Computed values

compound, space group, system, theory, remark, result
IST, "Immm, orthorhombic", "(1 0 0) face, 4.3 Å thick film", MACE-MPA-0 (machine-learned potential), -, surface energy 0.18 J/m²
NbNi3, -, "(0001) film, about 13 Å thick", HISS, -, density of states within about 0.2 eV of the Fermi level 0.292 states/eV per atom
CuPtSb, "Cmce, orthorhombic", "(0 1 0) face, 12.0 Å thick film", DFT-r2SCAN, -, mean distance to the nearest neighbour 2.625 Å; distance between the film's outermost nuclei 10.21 Å; shortest distance between two atoms 2.576 Å
Cu2AlBSe4, I-4, "(100) surface, 13.4 Å film", DFT-r2SCAN, -, ionization potential 5.66 eV
Ti2Co, "I4/mmm, tetragonal", -, PBEsol+SOC, -, net magnetic moment 0.06 μB per atom
Sb2InSe4Cl, "P-1, triclinic", -, DFT-r2SCAN, -, volume 27.4 Å³ per atom
BaPdP, "P-6m2, hexagonal", "(11-20) face, 8.3 Å thick film", r2SCAN+SOC, -, work function 3.03 eV
Sc8P3Te3S, R-3m, "neutral Sc vacancy (5-fold site), 30-atom cell, from the pure elements", rev-vdW-DF2, doubtful: it includes the strain energy of another functional's geometry, formation energy 2.23 eV
Sc6InGa5, "Immm, orthorhombic", "neutral scandium on the gallium site (Sc_Ga) (site 2 of 3), 24-atom supercell, elemental reference states", DFT-PBEsol, -, formation energy 0.87 eV
Zr2ZnGa3, "R-3m, rhombohedral", "yttrium atom occupying a zirconium lattice site (Y_Zr), 1 of 8 replaced", DFT-HSE06, -, substitution energy 0.15 eV
Pd6TeS5, "R32, rhombohedral", -, DFT (LDA), -, density of states within about 0.4 eV of the Fermi level 0.583 states/eV per atom
Ti2IrPdCu2Al2, "P-4m2, tetragonal", "gold atom occupying a palladium lattice site (Au_Pd), 1 of 4 replaced", DFT-r2SCAN, -, density of states within about 0.4 eV of the Fermi level 0.483 states/eV per atom
hexagonal InGaO3, "P63/mmc, hexagonal", "rhenium atom occupying a gallium lattice site (Re_Ga), 12.5% Re substitution", vdW-DF-cx, doubtful, net spin moment of the cell 3.905 μB; largest spin moment on one atom 2.768 μB
Si2CGe, Cm, "(010) surface, 8.3 Å film", DFT-PBEsol, -, electron affinity 4.44 eV
GaB2As2Sb, "Imm2, orthorhombic", -, PET-MAD-S 1.6 (machine-learned potential), -, shear modulus (Hill average) 69.63 GPa; Young's modulus (Hill average) 167.5 GPa; Poisson's ratio (Hill average) 0.203; Vickers hardness (empirical estimate) 10.52 GPa; longitudinal speed of sound in a polycrystal 5.727 km/s; transverse speed of sound in a polycrystal 3.496 km/s
Be2Ge2P3Sb, "C2, monoclinic", -, SevenNet-l3i5 (machine-learned potential), -, formation energy -0.19 eV per atom